Simulation summary

the reaction CH3CH2CH3* → CH3CHCH3* + H* on Si/Ti-terminated C54-TiSi2(131) (axes a < b < c) | harmonic transition-state theory on optB88-vdW//rev-vdW-DF2 (remark: the same calculation in rev-vdW-DF2 missed its lab check on barriers) | log10 k_f(200 °C) in s⁻¹: 4.0 | log10 k_f(300 °C) in s⁻¹: 5.4 | log10 k_f(400 °C) in s⁻¹: 6.4 | log10 k_b (s⁻¹ per site, unit coverages) at 300 °C: 8.4 | log10 γ at 300 °C, γ = reaction probability per gas-surface collision: -4.3